First-principles data

Calculations on copper replacing zinc in V₂ZnO₄ (space group I4₁/amd, no. 141) (1-in-4 replacement) with HSE (remark: not the ground state) yield a total spin moment per cell of 15 μ_B and a maximum atom-resolved spin moment of 1.852 μ_B.
With DD-r2SCANH, we obtain for magnesium replacing lithium in RhLiNa₂H₆ (space group Fm3̄m, no. 225) (1-in-4 replacement) (remark: doubtful) a total spin moment per cell of 0.500 μ_B and a maximum atom-resolved spin moment of 0.079 μ_B.